r²SCAN run on Ca2Ge7Pt12 (P-3, no. 147) finished: 5d-projected electron count per Pt site in the occupied bands = 9.0, Pt 5d-band center vs. E_F (occupied states) = -3.79 eV, 4s-projected electron count per Ge site in the occupied bands = 1.5, Ge 4s-band center vs. E_F (occupied states) = -9.80 eV, 4p-projected electron count per Ge site in the occupied bands = 2.9, Ge 4p-band center vs. E_F (occupied states) = -4.70 eV
r2SCAN+rVV10 run on K3PaS8Y3 (R-3m, no. 166) finished: 3p-projected electron count per K site in the occupied bands = 6.0, occupied K 3p band center relative to the valence band maximum = -14.81 eV, 4d-projected electron count per Y site in the occupied bands = 1.7, 6d-projected electron count per Pa site in the occupied bands = 2.4, 5f-projected electron count per Pa site in the occupied bands = 1.8, occupied Pa 5f band center relative to the valence band maximum = -1.33 eV